{"formula": "amorphous oxide of Ga and Zn in the atomic ratio 1:2", "case": "O atom (bonded to 1 Ga and 2 Zn; 2.85 Å from the defect) at interstitial H (charge -1; as H on metal; nearest metals Ga at 1.6 Å, Ga at 2.4 Å, Zn at 3.0 Å, Zn at 3.2 Å and Zn at 3.3 Å)", "xc": "DFT-r2SCAN", "remark": "such values missed their lab check; a learned potential made the glass; usually not the lowest form at this charge; includes a lasting rearrangement of the glass; the sign means little, as η is near 1", "C_Q (e²qQ/h) of ¹⁷O [MHz]": 4.80, "electric-field-gradient (EFG) asymmetry η": 0.97}